First-principles data

Formula & Space group & Case & Theory & Result \\
\hline
rhombohedral CrFrS₂ & R3̄m, rhombohedral & - & HSE06 hybrid DFT & calculated density 5.925 g/cm3; average nearest-neighbor distance ⟨dNN⟩ 2.725 Å; lattice constant a 3.749 Å; c-axis length 23.43 Å; mean distance d_avg of the 3 nearest atoms from the S site 2.484 Å \\
orthorhombic Mg₄PtRh & Cmmm, orthorhombic & - & r2SCAN meta-GGA & calculated density 6.362 g/cm3; average nearest-neighbor distance ⟨dNN⟩ 2.676 Å; lattice constant a 4.432 Å; cell length b 10.51 Å; c-axis length 4.431 Å; mean distance d_avg of the 8 nearest atoms from the Pt site 2.678 Å \\
orthorhombic Co₃Pd₅ & Pmm2, orthorhombic & - & r2SCAN meta-GGA & calculated density 10.81 g/cm3; average nearest-neighbor distance ⟨dNN⟩ 2.561 Å; lattice constant a 2.709 Å; cell length b 4.349 Å; c-axis length 9.243 Å; mean distance d_avg of the 12 nearest atoms from the Pd site 2.721 Å \\
orthorhombic HgMg₂SeTe₃Zn & Amm2, orthorhombic & - & HSE06 hybrid DFT & calculated density 5.191 g/cm3; average nearest-neighbor distance ⟨dNN⟩ 2.640 Å; lattice constant a 8.897 Å; cell length b 8.859 Å; c-axis length 12.60 Å \\
orthorhombic Ag₃AuTi₃ & Cmmm, orthorhombic & - & DFT (PBEsol) & calculated density 9.609 g/cm3; average nearest-neighbor distance ⟨dNN⟩ 2.748 Å; lattice constant a 4.686 Å; cell length b 20.90 Å; c-axis length 4.687 Å \\
trigonal BaInSrZn₆ & P3̄m1, trigonal & ordered P3̄m1 structure with 100% unlike-atom pairs & r2SCAN meta-GGA & calculated density 6.127 g/cm3; average nearest-neighbor distance ⟨dNN⟩ 2.788 Å; lattice constant a 6.034 Å; c-axis length 12.59 Å \\
trigonal ordered In₀.₅Sc₀.₅N & P3̄m1, trigonal & - & DFT (PBEsol) & calculated density 5.597 g/cm3; average nearest-neighbor distance ⟨dNN⟩ 2.151 Å; lattice constant a 3.725 Å; c-axis length 9.272 Å; mean distance d_avg of the 5 nearest atoms from the Sc site 2.189 Å \\
monoclinic Cr₃Sn₂Te₈ & C2/m, monoclinic & - & DFT (PBEsol) & calculated density 6.501 g/cm3; average nearest-neighbor distance ⟨dNN⟩ 2.721 Å; lattice constant a 14.81 Å; cell length b 7.747 Å; c-axis length 6.644 Å; lattice parameter β (conventional cell) 108.6 ° \\